Compound & Space group & Theory & Remark & Result \\
\hline
In$_{3}$AgPt$_{2}$Y$_{2}$La & Amm2 & r2SCAN & - & electrons per atom (filled shells, La 5d) 2.2; band centre from the Fermi level (filled shells, La 5d) -2.51 eV; electrons per atom (filled shells, La 4f) 0.2; band centre from the Fermi level (filled shells, La 4f) -1.89 eV; electrons per atom (filled shells, Y 4d) 2.0; band centre from the Fermi level (filled shells, Y 4d) -2.44 eV \\
SnCrLaCaO$_{6}$ & Pc & r2SCAN+U & - & effective density of valence states at 300 K 1.4e+20 per cm³; distance to the next valence band of its spin 0.00 eV; distance to the valence top of the other spin 1.26 eV \\
Sc9GaAl2 & P4/mmm & r2SCAN & metallic, and in good metals electrons carry most of the heat & bulk over shear modulus 1.45; longitudinal sound speed 6.10 km/s; transverse sound speed 3.66 km/s; mean sound speed 4.05 km/s; Debye temperature 432 K; minimum lattice thermal conductivity 0.96 W/(m K) \\
ordered Ba$_{0.5}$Ca$_{0.5}$AgBi & P$\bar{3}$m1 & r2SCAN+rVV10 & - & absorption of a small sphere in water (400 to 700 nm) 11 μm²/μm³; absorption of a small sphere in water (700 to 1350 nm) 2.2 μm²/μm³ \\